First-principles data

r²SCAN on HSE06 geometries gives C on As's site next to a vacancy of As in zinc-blende GaAs (F-43m) (charge +1, spin 1/2, about Cs symmetry, nucleus: As with 4 Ga at 2.44 to 2.47 Å, 2.44 Å from the atom with the most spin) (remark: this charge is never the stable one) a C_Q(⁷⁵As) of 26.9 MHz and a Voronoi atomic spin population ρ of 0.042 electrons.